Simulation summary

- InAlN2 (space group P3m1), (11-20) surface, 5.0 Å film: PBE electron affinity 4.43 eV